Calculated properties

CHCN* on Al/Ru-terminated RuAl(110); rev-vdW-DF2; minimum adsorbate–surface C–Ru distance 2.07 Å; minimum adsorbate–surface C–Al distance 2.19 Å; minimum adsorbate–surface N–Ru distance 1.98 Å; minimum adsorbate–surface N–Al distance 2.13 Å; d_C–H of the adsorbed species 1.10 Å; C–C bond length in the adsorbate 1.43 Å
CH2CH2OH on CH3-precovered Ru(0001) (5.9 CH3/nm²), surface cell area 1.02 nm²; rev-vdW-DF2; minimum adsorbate–surface C–Ru distance 2.18 Å; minimum adsorbate–surface O–Ru distance 2.20 Å; length of the longest C-H bond within the adsorbed species 1.11 Å; C–C bond length in the adsorbate 1.51 Å; d_C–O of the adsorbed species 1.46 Å; d_O–H of the adsorbed species 0.98 Å